damiaoite (PtIn2) was studied in RPBE (remark: not checked against measurements), where its squared Drude plasma energy equals 55.2 eV².
Ca2Pd3Ge (R-3m) was studied in r²SCAN (remark: not checked against measurements), where its squared Drude plasma energy (along a) equals 12.1 eV² and its squared Drude plasma energy (along c) equals 27.7 eV².
LiPd (P-6m2) was studied in r2SCAN with spin–orbit coupling (remark: not checked against measurements), where its squared Drude plasma energy (along a) equals 51.7 eV² and its squared Drude plasma energy (along c) equals 11.9 eV².
Within GGA-PBEsol, hexagonal WC (P-6m2) (remark: not checked against measurements) is found to have a squared Drude plasma energy (along a) of 11.3 eV² and a squared Drude plasma energy (along c) of 10.5 eV².
Within GGA-PBEsol, Heusler Cu2ZrAl (Fm-3m) (remark: not checked against measurements) is found to have a squared Drude plasma energy of 28.7 eV².
MgCuSn (F-43m) was studied in r²SCAN (remark: not checked against measurements), where its squared Drude plasma energy equals 50.7 eV².
Within RPBE, Heusler Cu2TiAl (remark: not checked against measurements) is found to have a squared Drude plasma energy of 20.6 eV².
OsAl (Pm-3m) was studied in r²SCAN (remark: not checked against measurements), where its squared Drude plasma energy equals 74.0 eV².
Ru2Al3 (I4/mmm) was studied in r²SCAN (remark: not checked against measurements), where its squared Drude plasma energy (along a) equals 24.4 eV² and its squared Drude plasma energy (along c) equals 9.35 eV².
CuBe (Pm-3m) was studied in RPBE (remark: not checked against measurements), where its squared Drude plasma energy equals 86.1 eV².
Within GGA-PBEsol, alpha′-Ag3In (Pm-3m) (remark: not checked against measurements) is found to have a squared Drude plasma energy of 71.7 eV².
Nb was studied in r2SCAN with spin–orbit coupling (remark: not checked against measurements), where its squared Drude plasma energy equals 85.6 eV².
half-Heusler NiZnSb was studied in r2SCAN with spin–orbit coupling (remark: not checked against measurements), where its squared Drude plasma energy equals 44.2 eV².
Ti2AlC MAX phase (P63/mmc) was studied in GGA-PBEsol (remark: not checked against measurements), where its squared Drude plasma energy (along a) equals 19.6 eV² and its squared Drude plasma energy (along c) equals 4.38 eV².
NbRh (Pmma) was studied in GGA-PBEsol (remark: not checked against measurements; the lattice has imaginary phonons at 295 K in one or more functionals), where its squared Drude plasma energy (along a) equals 20.0 eV², its squared Drude plasma energy (along b) equals 36.2 eV² and its squared Drude plasma energy (along c) equals 35.0 eV².
Within r²SCAN, TiCr2 (Fd-3m) (remark: not checked against measurements) is found to have a squared Drude plasma energy of 17.5 eV².